Computed values

Calculations on Bi2SbTe (R-3m, no. 166) with PET-MAD-S 1.6 (machine-learned potential) (remark: doubtful: it relaxed to a cell whose proportions differ from the given one's by over 8%) yield a volume of 32.6 Å³ per atom.
Calculations on Sr4Cu3NiGe2Si2 (Fmm2, no. 42) with LDA (remark: doubtful: it includes the strain energy of another functional's geometry) yield an energy of mixing from Sr2Ni2GeSi and Sr2Cu2GeSi in the P4mm structure of 6.965 meV/atom.
With PBEsol, we obtain for HfTe(11-20) surface (P-6m2, no. 187) (film thickness 11.1 Å) a calculated band gap of 0.00 eV.
Calculations on Ba3SrO4 (Cmmm, no. 65) with r²SCAN (remark: doubtful) yield a mean electron mass of 0.52 electron masses.